First-principles data

[r²SCAN] CsRbNaScF6 (space group F-43m) (remark: doubtful): average electron effective mass = 7.48 m_0
[RPBE] rock-salt scandium(III) nitride, (110) surface, 8.0 Å thick (remark: doubtful: it includes the strain energy of another functional's geometry): surface energy per unit area = 2.57 J m⁻²
[HSE06@PBE] HfO2 (space group Pca21), (100) surface, 5.3 Å film: calculated direct gap E_g,dir = 5.909 eV [expt.: bulk HfO2 (phase not stated): smallest direct gap 5.9 eV]
[r²SCAN] GaAlN2 (space group P3m1), Ge_Al (site 2 of 3), on 1 of 12 sublattice sites: unit-cell parameter a = 3.157 Å, unit-cell edge length c = 15.34 Å, average bond length at the dopant site (4 nearest neighbors) = 1.946 Å, ΔV/V (per-atom volumes) = 1.127 %
[r2SCAN+rVV10] Mo4SeTe7 (space group P3m1), I_Te (site 3 of 7), on 1 of 21 sublattice sites (remark: doubtful: the moment doesn't fit the electron count, so bands are partly filled on this k-mesh): calculated width of the largest electronic gap close to E_F = 0.284 eV, calculated ε(lowest unoccupied) − ε(highest occupied) = 0.000 eV
[PBE+D3(BJ)] ZrS2 (space group P-3m1), sheet, 3 layers: mean nearest-neighbour (NN) spacing = 2.559 Å, z_max − z_min of the atomic positions = 14.39 Å, mean interlayer d-spacing = 5.732 Å
[MACE-MPA-0 (machine-learned potential)] sellaite (magnesium difluoride), F_i (q = 0), 24-atom supercell at -2.4% equibiaxial strain parallel to (001), Mg-rich growth conditions: E_form = 6.98 eV
[PBE] WMoSi4 (space group Cmmm), (100) surface, 4.5 Å film: WF = 4.28 eV
[PBEsol] Ba3CdGe4Si (space group Cm): cell volume per atom = 26.7 A^3/atom
[PBEsol] wurtzite indium monoantimonide, (11-20) surface, 9.2 Å thick: ionization energy = 4.79 eV [expt.: InSb (F-43m): ionisation energy 4.77 eV (photothreshold)]
[optB88-vdW] Pt2STe (space group R3m), ultrathin sheet, 3 layers thick: mean density of states in a window of roughly ±0.2 eV centred on E_F = 0.535 states/eV per atom
[PBE] Ti2SeS (space group Pmm2), P substituting for S, under +1.2% of biaxial strain in the (010) plane ({11-20} on the underlying hexagonal axes), 1 in 8 (remark: doubtful: it includes the strain energy of another functional's geometry): substitution energy E_sub = 0.79 eV
[LDA] TiCoNiAl (space group P4mm): mean density of states in a window of roughly ±0.2 eV centred on E_F = 0.936 states/eV per atom, mean Fermi velocity ⟨v_F⟩ = 2.663 10⁵ m/s
[PBEsol] Ta2NbWMo2 (space group Cmm2), (010) surface, 9.2 Å thick (remark: doubtful): mean density of states in a window of roughly ±0.2 eV centred on E_F = 0.846 states/eV per atom
[PBEsol] LiCaN (space group Pnma), (010) surface, 7.3 Å thick: EA = 2.30 eV
[PBEsol] WMo3Co4 (space group P-6m2), Pt_Co (next to 6 Co, 3 Mo and 3 W), 6.25% Pt substitution (remark: doubtful): mean density of states in a window of roughly ±0.4 eV centred on E_F = 1.118 states/eV per atom, total spin moment m_s of the cell = 7.344 μB, largest atomic spin magnetic moment = 0.651 μB